Calculations on an O atom (bonded to 1 In, 1 Ga and 1 Zn; 3.58 Å from the defect) at an O vacancy holding one H (charge +1; as H on metal; the missing O was bonded to 1 In, 1 Ga and 1 Zn; nearest metals Zn at 2.0 Å, Ga at 2.0 Å, In at 2.5 Å, Ga at 2.7 Å and Ga at 3.1 Å) in amorphous-phase InGaZnO4 with r2SCAN meta-GGA (remark: not checked against measurements; a learned potential made the glass; without the cell's charged background, about 0.2 eV higher per unit of positive charge; with the core hole its sign may differ) yield an initial-state O 1s binding-energy shift (relative to its element's mean in the defect-free film) of 0.43 eV and an initial-state O 1s binding-energy shift (relative to the same atom without the defect) of 0.14 eV.